1. α-LiAlO2 in R-3m: r2SCAN+rVV10 net spin moment 0.00 μB per atom
2. Ag<sub>2</sub>S in P2<sub>1</sub>2<sub>1</sub>2<sub>1</sub>, No. 19: r2SCAN+rVV10 net spin moment 0.00 μB per atom